Simulation summary

| Crystal | Space group | System | Method | Formation energy per atom [eV atom⁻¹] | lab value |
|---|---|---|---|---|---|
| CsLiHgCl4 | I-4 | - | HSEsol | -1.50 | - |
| MnMoO4 | I41/a | - | HSE06 | -1.97 | MnMoO4 (monoclinic, C2/m): formation enthalpy -1191.6 kJ/mol (298 K) |
| CsSmCdTe3 | Cmcm | - | r2SCAN | -1.33 | - |
| CsLiCrO4 | I-4 | - | r2SCAN | -2.09 | - |
| MgCuP | P2_13 | spin-restricted | r2SCAN | -0.45 | - |
| Fe2(AsO4)Cl | I4_1/a | - | r²SCAN+U | -1.41 | - |
| defect chalcopyrite CdAl2Te4 | - | - | r²SCAN+rVV10 | -0.55 | - |
| Ba3PbHfO6 | R-3c | - | r2SCAN | -2.83 | - |
| CsAuBiAs | Cmc2_1 | - | r²SCAN+rVV10 | -0.32 | - |
| BiAs2Te3I3 | P31m | - | r²SCAN+rVV10 | -0.22 | - |
| Eu2TeS | R-3m | - | PBE | -1.91 | - |
| RbKBa2F6 | P2_1/m | - | r2SCAN | -3.62 | - |
| MnCuP | Fddd | - | r²SCAN+rVV10 | -0.37 | - |
| ZnMn4S5 | R3m | - | r²SCAN+rVV10 | -1.07 | - |
| PbTiF6 | R-3m | - | r2SCAN | -3.28 | - |
| Cs2TlIO6 | Fm-3m | - | r²SCAN+rVV10 | -0.91 | - |